DFT results

Fe7Al in No. 225
functional: r²SCAN
volume: 12 Å³ per atom

FeCo3B4 in No. 6
functional: r²SCAN+DMFT at 600 K with a fixed double counting, paramagnetic
paramagnet's gap by DMFT: 0.0 eV
instantaneous local moment by DMFT: 1.772 μB
lasting local moment by DMFT: 0.57 μB